First-principles data

According to DFT-r2SCAN, NaCuO2 (sodium cuprate(III)) [Fd-3m, no. 227] has a formation energy of -1.1 eV per atom.